[HISS] alpha-quartz SiO2, hafnium substituting for silicon paired with interstitial hydrogen, M_tot = 0 μ_B at q = +1, M_tot = 1 μ_B at q = 0 (remark: one charge is never the lowest (negative U)): mass-weighted displacement ΔQ between charge states +1 and 0 = 4.74 amu^½ Å, largest single-atom relaxation between charge states +1 and 0 = 0.34 Å
[r²SCAN+rVV10] HCl/Si(100) at a coverage of 6.8 HCl per nm², starting from the clean p(2×2) buckled-dimer surface, removal of one surface atom as SiCl4(g), 1.18 nm² supercell (remark: not checked against measurements; a rebuilt layer, which a real surface needn't reach; an upper bound): energy of removal at the most favourable site found, using surface ligands where any are needed = 2.67 eV
[rev-vdW-DF2] loss of one H atom from adsorbed CH2NH to the surface, forming CHNH* and H*, on Al-terminated Al3Ta(110) (remark: this method missed its lab check): barrier height from the adsorbed reactant to the transition state = 1.04 eV, E_a,app (from the gas-phase reactant) = -0.54 eV
[RPBE//rev-vdW-DF2] reaction AlH2(Cp)* → AlH(Cp)* + H* on Al/Ir-terminated IrAl(110) (remark: a bond is so stretched that an adsorbate may be little more than its pieces; the saddle has no imaginary mode on a rigid slab): barrier height from the adsorbed reactant to the transition state = 0.24 eV
[transition-state theory on PBEsol with r²SCAN+rVV10's prefactor] single Ru adatom on Mo(110) with Pb in a quarter of its top layer (remark: not checked against measurements; the adatom is metastable, as it's lower once it enters or rearranges the surface; the added element's arrangement is assumed): surface-diffusion hop rate per path, lowest-barrier direction, 25 °C = 2.7e-11 s⁻¹, surface-diffusion hop rate per path, lowest-barrier direction, 100 °C = 9.6e-07 s⁻¹, surface-diffusion hop rate per path, lowest-barrier direction, 250 °C = 0.15 s⁻¹, surface-diffusion hop rate per path, lowest-barrier direction, 400 °C = 110 s⁻¹
[DFT (r2SCAN)] amorphous InGaZnO4 of low density (5.24 g/cm³), O atom (bonded to 3 In; 3.76 Å from the defect) at an O vacancy (charge +2; the missing O was bonded to 2 In and 1 Zn; nearest metals In at 2.0 Å, In at 2.1 Å, Zn at 2.3 Å, Ga at 3.1 Å and Zn at 3.2 Å) (remark: such values missed their lab check; a learned potential made the glass; includes a lasting rearrangement of the glass): C_Q(¹⁷O) = 3.90 MHz, electric-field-gradient (EFG) asymmetry η = 0.37
[r²SCAN+rVV10] OH adsorbed on amorphous HfO2 with 6.7 OH per nm², molecular adsorption, coverage 0.84 nm⁻² (remark: one small patch, and a learned potential made the glass): deformation energy of the substrate = 2.71 eV, deformation energy of the adsorbate = 0.01 eV, interaction energy of the deformed adsorbate and surface = -4.37 eV, nonlocal correlation contribution to the adsorption energy (dispersion) = -0.14 eV, change in zero-point energy upon adsorption = 0.15 eV, highest normal-mode wavenumber of the adsorbate in the harmonic approximation = 3808 1/cm
[DFT (r2SCAN)] CeMg2Si2-type BaPd2As2, geometry optimized at the r²SCAN level: resistivity–mean free path product for transport along a, constant-λ approximation = 19.0 ×10⁻¹⁶ Ω m², (ρ₀λ)_c, constant mean free path = 35.0 ×10⁻¹⁶ Ω m², ρ·λ (constant-MFP model, with ρ taken as 3/Tr σ) = 22.4 ×10⁻¹⁶ Ω m²
[HSE06 on r²SCAN+rVV10 geometries] polar orthorhombic (Pca21) Hf0.5Zr0.5O2 with Al on 6.25% of the cation sites, compensating vacancies on 1.56% of the O sites and uncompensated vacancies on 3.12% of the O sites, stress-free, one quasi-random Hf15Zr15Al2O61 cell, lowest unconstrained path found for polarization reversal in 32 formula units (remark: the saddle is unconfirmed): computed band gap E_g (at the transition state) = 1.90 eV
[ωB97M-V//ωB97X-D3(BJ)] oxidative addition reaction Ru(CH2CHCHCH2)(CO)2 + SiH4 → RuH(CH2CHCHCH2)(SiH3)(CO)2 in the gas phase (remark: this method missed its lab check on transition metals' reaction enthalpies; the bond is only partly broken in the product): molar reaction enthalpy Δ_rH at T = 298 K = -112.0 kJ/mol, molar Gibbs energy change on reaction at 100 °C and a pressure of 1 bar = -54.3 kJ/mol, molar Gibbs energy change on reaction at 200 °C and a pressure of 1 bar = -38.7 kJ/mol, molar Gibbs energy change on reaction at 300 °C and a pressure of 1 bar = -23.4 kJ/mol, molar Gibbs energy change on reaction at 400 °C and a pressure of 1 bar = -8.2 kJ/mol
[transition-state theory on r²SCAN+rVV10] amorphous Al2O3 surface with an OH density of 7.2 nm⁻², reaction O-H* + MoO2Cl2 → O-MoO2Cl* + HCl at a full inhibitor layer of (dimethylamino)trimethylsilane (bound by SiMe3(NMe2) + H* → SiC3H9* + C2H7N; 2.7 per nm²), 1.11 nm² slab cell, gas phase at 10 Pa (remark: not checked against measurements; one patch of a glass that a learned potential made; the slab has a lower form; with estimated vibrations): Arrhenius parameter E_a for the rate constant from the adsorbed state at 400 °C = 0.73 eV, log10 of the forward prefactor in s⁻¹ at 400 °C, with the adsorbed state as the initial state = 11.8, base-10 logarithm of the unimolecular rate constant from the adsorbed state in s⁻¹ at 400 °C = 6.3, log10 of the reverse rate constant in s⁻¹ at 400 °C = 12.2, log10 of the reactive sticking probability at 400 °C = -6.3
[HSE06 on r²SCAN+rVV10 geometries] WS2 monolayer supported on a polar α-In2Se3-like Al2Se3 monolayer, cells: 2×2 on √3×√3, twist: 30°, polar layer: strained to match, dipole toward WS2, fourfold side at the interface (remark: not checked against measurements): computed band gap E_g = 1.12 eV
[RPBE ΔSCF on r²SCAN+rVV10 geometries] bare Ru(0001) surface, C atom (in C5O5W; bonded to O and W; one of 3 alike) of reacted W(CO)6 (split into C5O5W (on Ru) and CO (on Ru)), surface concentration Γ = 0.99 nm⁻² (remark: its lab check passed, but had no case like this; other products may be lower): E_B(C 1s) (E_F = 0, calibrated to one experimental line) = 285.52 eV
[DLPNO-CCSD(T)/CBS//B3LYP-D4 plus ωB97M-V/SMD solvation] the aqueous cleavage of the Si-Cl bond of Si(OSiH3)(OH)2-Cl (a cluster model of SiO2 with leftover Cl) by water, 3 further explicit waters, in pure water, an alternative to the lowest path found, associative path (remark: this method missed its lab check): overall free-energy barrier ΔG‡ (25 °C, largest climb from the reactants or any earlier minimum) = 45.6 kJ/mol
[HSE06-D3(BJ)//r²SCAN+rVV10] amorphous Si3N4 film surface with NH2 and NH site densities of 4.3 and 4.3 nm⁻², respectively, MoCl5 adsorbed on a full inhibitor layer of 1,2,4-triazole (bound by triazole + NH2* → C2H2N3* + NH3; 3.4 per nm²), less one molecule per cell,, surface cell area 1.16 nm² (remark: not checked against measurements; one patch of a glass that a learned potential made; the slab has a lower form): E_ads of the molecule (negative = bound) = -1.69 eV
[LAK with a full core hole on r²SCAN geometries] amorphous InGaZnO_x (In/Ga/Zn molar ratio 4/1/1), O atom (neighbours Ga at 1.90 Å (which has 6 O), Zn at 1.96 Å (5 O), In at 2.02 Å (5 O); 3.18 Å from the defect) at an O vacancy (charge +2; the missing O was bonded to 3 In and 1 Zn; nearest metals In at 2.4 Å, In at 2.6 Å, Zn at 2.6 Å, In at 2.7 Å and In at 3.3 Å) (remark: such values missed their lab check; a learned potential made the glass): O K-edge XAS onset shift vs. the same atom in the defect-free structure = -0.65 eV, change in oxygen K-edge X-ray absorption centroid energy from that of the same atom without the defect = 0.73 eV
[LAK on r²SCAN geometries] amorphous In-Zn oxide (In:Zn = 1:3), O atom (bonded to 4 Zn at 1.89 to 2.08 Å), defect-free, quenched sample 2 (remark: such values missed their lab check; a learned potential made the glass): C_Q(¹⁷O) = -1.81 MHz
[ωB97M-V//ωB97X-D3(BJ)] gaseous AlMe2(hfac), name: (hexafluoroacetylacetonato)dimethylaluminium: carbon 2p content of the orbital vacated by vertical electron removal = 72 %, oxygen 2p content of the orbital vacated by vertical electron removal = 13 %, aluminum 3p content of the orbital vacated by vertical electron removal = 4 %, carbon 2s content of the orbital vacated by vertical electron removal = 4 %, RMS radius of the vertically ionized orbital = 2.2 Å
[B3LYP-D4/C-PCM with no outer waters] [Cu(C6H5O7)(H2O)]²⁻ anion in water, roughly tetrahedral, singlet, ligand bound by 1 alcohol OH and 2 carboxyl O, protonated at coordinated alcohol O; ligand, in any protonation state: citrate: internuclear distance between the most positively charged H and the O bonded to it = 0.971 Å, zero-point energy (ZPE) = 369.5 kJ/mol, coordination number of copper = 4
[B2GP-PLYP-D3(BJ)//ωB97X-D3(BJ)] dissociative ionization of gaseous SiF(OH)2 by electron impact to give SiF(OH) + OH⁺ + 2 e⁻ (remark: not checked against measurements): minimum energy thermochemically required for the reaction at 0 K = 16.34 eV
[r²SCAN+rVV10] freestanding ZrO2 membrane with (111) faces and 5 cation layers, derived from the polar oIII polymorph (Pca2_1), polar axis along c, 3 H2O adsorbed on each surface per 46 Å² cell (remark: not checked against measurements; sensitive to the arrangement of H): vacuum level of the positively polarized surface relative to the negatively polarized surface = -1.73 eV, change in ionization potential relative to the bare film (from the bulk VBM, averaged over both surfaces) = -0.84 eV
[optB88-vdW//rev-vdW-DF2] AlBr2I on the γ-TiAl(110) surface terminated by Al (remark: the same calculation in rev-vdW-DF2 missed its lab check on binding energies): ΔG_ads (harmonic approximation, 200 °C, 10 Pa) = -0.80 eV, ΔG_ads (harmonic approximation, 300 °C, 10 Pa) = -0.53 eV, ΔG_ads (harmonic approximation, 400 °C, 10 Pa) = -0.27 eV
[ωB97M-V//ωB97X-D3(BJ)] gas-phase dissociation c-C4F8⁺ → c-C4F7 + F⁺, parent molecule: octafluorocyclobutane (remark: not checked against measurements): dissociation energy D_0 = 11.04 eV
[ωB97M(2)//PBE0-D3(BJ)] gas-phase reaction Si(NMe2)2(OH)2 → Si(NMe2)(OH)2 + NMe2 (remark: not checked against measurements): enthalpy of bond dissociation at 298 K = 425.2 kJ/mol